Calculated properties

Crystal, Symmetry, System, Method, Remark, Top optical phonon [cm-1]
AgCuMgSnTe₄, "I4̄, No. 82", under uniaxial strain of -2% in the [001] direction, DFT (PBEsol), without LO-TO splitting, 250